1. CuGa2AsS2 [I-4m2]: PBEsol+D3(BJ) softest optical mode frequency at q = 0 (negative if unstable) 63.89 cm^-1
2. YCu3Zn2 [Cmmm]: DFT-PBEsol (remark: without LO-TO splitting) highest Γ-point phonon frequency 273 cm^-1
3. MgCdSi2As4 [I-4], uniaxial [110] strain of -1.2%: hybrid DFT (HSE06) computed band gap 1.93 eV
4. WVSiGe [Pmm2]: r2SCAN+rVV10 D(E) averaged from about 0.2 eV below to about 0.2 eV above EF 0.597 states/eV per atom
5. Sn2PbSi [P-6m2]: DFT (r2SCAN) unit cell dimension a 4.481 Å, c-axis lattice parameter 14.94 Å, volumetric mass density 6.044 g cm⁻³, nearest-neighbor distance averaged over all atoms 2.690 Å, shortest Si–neighbor distance in the first coordination shell 2.392 Å, distance from Si to its farthest first-shell neighbor 2.702 Å
6. Sc3N2 [P-3m1], +1% (0001) biaxial strain: WC D(E) averaged from about 0.2 eV below to about 0.2 eV above EF 0.322 states/eV per atom
7. AuZn3 [Pm-3m], lattice fixed to that of AuNi3: AM05 (remark: without LO-TO splitting) highest Γ-point phonon frequency 282 cm^-1
8. YZn3N3 [P63/mmc]: DFT-PBEsol K0 157 GPa